Computed values

Within r²SCAN, C on Si's site next to interstitial N in diamond cubic Si in Fd-3m (charge -1, Cs symmetry, atom: the defect's C, with 4 Si as neighbours) is found to have a highest single-atom vibrational wavenumber with all other atoms frozen of 670 cm-1, an Einstein wavenumber along the intermediate principal axis (all other atoms fixed) of 566 cm-1 and a lowest principal Einstein frequency of the atom with the rest of the lattice held fixed of 533 cm-1.
A C_O-S_O pair in α-quartz silicon(IV) oxide (charge 0, C1 symmetry, atom: the defect's C, with 1 S and 2 Si as neighbours) was studied in r²SCAN, where its highest single-atom vibrational wavenumber with all other atoms frozen equals 1003 cm-1, its Einstein wavenumber along the intermediate principal axis (all other atoms fixed) equals 755 cm-1 and its lowest principal Einstein frequency of the atom with the rest of the lattice held fixed equals 358 cm-1.
C on Si's site next to F on C's site in 4H-SiC in P63mc (4H polytype, charge -1, Cs symmetry, atom: the defect's C, with 3 C as neighbours) was studied in r²SCAN, where its highest single-atom vibrational wavenumber with all other atoms frozen equals 750 cm-1, its Einstein wavenumber along the intermediate principal axis (all other atoms fixed) equals 722 cm-1 and its lowest principal Einstein frequency of the atom with the rest of the lattice held fixed equals 490 cm-1.
A F_O-H_i pair in m-hafnium(IV) oxide (charge -2, at a 4-fold site of O, C1 symmetry, atom: the defect's F, with 3 Hf, 1 H and 5 O as neighbours) was studied in r²SCAN, where its highest single-atom vibrational wavenumber with all other atoms frozen equals 487 cm-1, its Einstein wavenumber along the intermediate principal axis (all other atoms fixed) equals 351 cm-1 and its lowest principal Einstein frequency of the atom with the rest of the lattice held fixed equals 270 cm-1.
Within r²SCAN, a C_Si-O_N pair in β-trisilicon tetranitride (charge -1, C1 symmetry, atom: the defect's C, with 3 N and 1 Si as neighbours) is found to have a highest single-atom vibrational wavenumber with all other atoms frozen of 839 cm-1, an Einstein wavenumber along the intermediate principal axis (all other atoms fixed) of 713 cm-1 and a lowest principal Einstein frequency of the atom with the rest of the lattice held fixed of 683 cm-1.
Within r²SCAN, a F_S-H_i pair in molybdenite (moly disulfide) in P63/mmc, no. 194 (2H polytype, at the measured lattice, charge 0, Cs symmetry, atom: the defect's H, with 1 Mo and 1 F as neighbours) is found to have a highest single-atom vibrational wavenumber with all other atoms frozen of 2091 cm-1, an Einstein wavenumber along the intermediate principal axis (all other atoms fixed) of 799 cm-1 and a lowest principal Einstein frequency of the atom with the rest of the lattice held fixed of 632 cm-1.
Within r²SCAN, a F_O-H_i pair in corundum (aluminum(III) oxide) (charge 0, C1 symmetry, atom: the defect's H, with 2 Al, 1 F and 1 O as neighbours) is found to have a highest single-atom vibrational wavenumber with all other atoms frozen of 1789 cm-1, an Einstein wavenumber along the intermediate principal axis (all other atoms fixed) of 1335 cm-1 and a lowest principal Einstein frequency of the atom with the rest of the lattice held fixed of 968 cm-1.